Simulation summary

optB86b-vdW gives a 4-layer stack of MoSe2 in AbA BcB CbC BcB stacking (sites lettered from the bottom, anions in capitals) (remark: not checked against measurements; sensitive to the choice of valence shells) an interlayer binding energy (per interface) of 25.22 meV/Å².